Formula, Space group, Functional, Remark, Result
CdHgZr2S6, No. 155, PET-MAD-S 1.6 (machine-learned potential), doubtful: the cell and its end members may not have kept one structure, enthalpy of mixing ΔH_mix from the R-3c end members HgZrS3 and CdZrS3 0.930 meV per atom
SiC2N4, Pn-3m, PET-OMAD-S (machine-learned potential), -, formation energy per atom -0.25 eV/atom